Simulation summary

With r²SCAN+D4, we obtain for Ga2AlBN4 (P-42m) (+2.25% biaxial strain in the (001) plane, other dimensions held) a calculated smallest direct gap of 3.089 eV.